mBEEF gives Fe2IrAl3 (P4/mmm) (remark: doubtful: it includes the strain energy of another functional's geometry) an energy of formation of -0.59 eV per atom.
r²SCAN+D3(BJ) predicts that a neutral vacant Cd site in Cd4OF6 (P42/nmc) (supercell size: 44 atoms, reference: pure elements) has a defect formation energy of 6.81 eV.
r²SCAN+D3(BJ)-ATM+SOC predicts that Sr4Cu4Sc3AlN4 (I4mm) has a calculated band gap of 0.00 eV.
r²SCAN gives neutral H at an interstitial site in NbNi14Zn (P4/mmm) (32 atoms per supercell) a largest shift of a host atom of 0.034 Å.
HSE06 predicts that the (100) surface of SrCa2Pd2 (P4/mbm) (3.9 Å film) (remark: doubtful) has a work function of 2.43 eV.
PBEsol gives NaYCo4O8 (F-43m) a lattice constant a of 8.331 Å.
HSE06 gives a MnFe2Al3(101) slab (P4/mmm) (5.4 Å slab) a density of states within about 0.2 eV of the Fermi level of 0.340 states/eV per atom, a spin polarisation near the Fermi level of -17.05 % and a largest spin moment on one atom of 3.737 μB.
PBEsol gives an Au4Al(001) slab (I4/m) (9.5 Å slab) a surface energy of 1.36 J/m².
r²SCAN predicts that Sn incorporated on the Ti sublattice in dititanium carbide (I41/amd) (1/16 substitution) has a density of states within about 0.4 eV of the Fermi level of 0.528 states/eV per atom.
rVV10 gives a Ru2Ni(001) slab (Cmcm) (10.5 Å slab) a calculated band gap of 0.00 eV.
LDA gives Br incorporated on the O sublattice in cubic rhenium trioxide (1/24 substitution) (remark: doubtful: it includes the strain energy of another functional's geometry) a substitution energy of 3.54 eV.
PET-OMat-S+D3(BJ) (machine-learned potential) predicts that a TiSi3C4(010) slab (Cm) (4.7 Å slab) has a surface energy of 2.57 J/m².